optB88-vdW//rev-vdW-DF2 run on dissociation of adsorbed CH₃N(CH)CH₂ into adsorbed CH₃N(CH)CH and H on Mo(110) (remark: the same calculation in rev-vdW-DF2 missed its lab check) finished: intrinsic activation energy of the surface step, from the adsorbed reactant = 0.56 eV
optB88-vdW//rev-vdW-DF2 run on dissociation of adsorbed CCHCHCHC into adsorbed CCHCHCC and H on Ru(101̄5) (remark: the same calculation in rev-vdW-DF2 missed its lab check) finished: intrinsic activation energy of the surface step, from the adsorbed reactant = 0.94 eV
r2SCAN+rVV10//rev-vdW-DF2 run on CCHCHCCHO* → CHCHCCHO* + C* on Ir(111) (remark: the same calculation in rev-vdW-DF2 missed its lab check) finished: intrinsic activation energy of the surface step, from the adsorbed reactant = 1.27 eV
RPBE//rev-vdW-DF2 run on reaction Ti(N(CH3)2)2Cl* → Ti(N(CH3)2)2* + Cl* on Si-terminated C49-TiSi2(021) (axes a < c < b) finished: intrinsic activation energy of the surface step, from the adsorbed reactant = 0.34 eV
rev-vdW-DF2 run on breakup of surface-bound CCHCHCCHC into adsorbed CHCCHCHC and a C adatom on the (111) face of rhodium already carrying 6.0 oxygen atoms per square nanometer, 1.01 nm² cell (remark: this method missed its lab check on clean surfaces' barriers; the layer rearranges into a higher form than its reference, and a lower one may exist) finished: intrinsic activation energy of the surface step, from the adsorbed reactant = 1.43 eV, activation barrier for the back reaction starting from separately adsorbed products = 1.00 eV, transition-state energy relative to that on the clean surface, both referenced to the gas phase = 1.24 eV
optB88-vdW//rev-vdW-DF2 run on reaction CHCC* → CH* + C2* on Mo/Si-terminated tetragonal MoSi2(110) (remark: the same calculation in rev-vdW-DF2 missed its lab check; the saddle has no imaginary mode on a rigid slab; a much lower path may exist) finished: intrinsic activation energy of the surface step, from the adsorbed reactant = 1.42 eV
r2SCAN+rVV10//rev-vdW-DF2 run on cyclo[CH₂CH₂CH₂CH₂CH₂]* → cyclo[CH₂CH₂CH₂CH₂CH]* + H* on the Si-terminated (101̄2) surface of NbSi₂ (remark: the same calculation in rev-vdW-DF2 missed its lab check) finished: intrinsic activation energy of the surface step, from the adsorbed reactant = 1.17 eV, transition-state energy referenced to the vapor-phase reactant = 0.74 eV
r2SCAN+rVV10//rev-vdW-DF2 run on SiI₂OC(CH₃)(CHC(CH₃)(O))* → acac* + SiI₂* on the Si-terminated NiSi₂(111) surface, acac: acetylacetonate (remark: the same calculation in rev-vdW-DF2 missed its lab check; a reactant or product has no intact minimum; further bonds break past the saddle) finished: intrinsic activation energy of the surface step, from the adsorbed reactant = 1.69 eV
r2SCAN+rVV10//rev-vdW-DF2 run on the reaction CH2NH2* → CH2* + NH2* on Al-terminated θ-CuAl2(001) (remark: the same calculation in rev-vdW-DF2 missed its lab check) finished: intrinsic activation energy of the surface step, from the adsorbed reactant = 1.20 eV
r2SCAN+rVV10//rev-vdW-DF2 run on the reaction TaH(Cp)* → Ta(Cp)* + H* on N-terminated ε-TaN(10-11) (remark: the same calculation in rev-vdW-DF2 missed its lab check) finished: intrinsic activation energy of the surface step, from the adsorbed reactant = 0.60 eV